DFT results

crystal	case	theory	conduction-band effective mass [m_e]
wurtzite AlN	-2.4% axial strain along [11-20] at fixed cross-section	r2SCAN+D3(BJ)	0.32
Sb2Te3	2D slab	revPBE	0.10